Computed values

Task: estimate the PET-OMat, by classical dynamics result for orthorhombic Co2FeN3 (Imm2) (temperature: 1000).
Answer: mean linear thermal expansion from 300 K to 1000 K in dynamics under a universal potential 6.1 10⁻⁶/K